Computed values

lithium orthoborate (Li₃BO₃) [R3c] by r2SCAN meta-GGA => enthalpy of formation -2.4 eV/atom
Hf2FePt [Fm-3m] by r2SCAN meta-GGA => enthalpy of formation -0.6 eV/atom
RbNb2O4 [Pmm2] by r2SCAN meta-GGA => highest magnetic moment on any atom 0.15 μB, μ_0M 0.00 T, abs(P(E_F)) 91 %
CdThF₆ [Cmmm] by r2SCAN meta-GGA => net magnetization 0.0 Bohr magnetons per atom
Co2PtS3 [P-4m2] by r2SCAN+rVV10 => highest magnetic moment on any atom 2.09 μB, magnetic energy difference ΔE = E_other − E_FM (lowest-energy other order) -190 meV per magnetic atom
Zr2Al3Si [P63/mmc] by r2SCAN meta-GGA => volume 17 Å³ per atom
Mn₃Rh₄Bi [I4/mmm] by r2SCAN+rVV10 => highest magnetic moment on any atom 4.03 μB, μ_0M 1.37 T, abs(P(E_F)) 70 %, magnetic energy difference ΔE = E_other − E_FM (lowest-energy other order) 24 meV per magnetic atom
NiHfTa₂O₈ [Cm] by DFT (PBE) => D_calc 7.31 g/cc, energy above the lowest-energy combination of other phases 57 meV per atom, atomization energy per atom 6.97 eV/atom
CaCuSn [Imm2] by r2SCAN meta-GGA => enthalpy of formation -0.5 eV/atom
low-temperature lithium arsenate by DFT (PBE) => volume 11 Å³ per atom
Ti2PBr2 [R-3m] by r2SCAN+D3 => D_calc 4.63 g/cc, energy above the lowest-energy combination of other phases 19 meV per atom, density of states at the Fermi level 0.22 per eV per atom
ScBe3As3 [P63/mmc] by r2SCAN+rVV10 => D_calc 4.27 g/cc, atomization energy per atom 4.14 eV/atom, density of states at the Fermi level 0.053 per eV per atom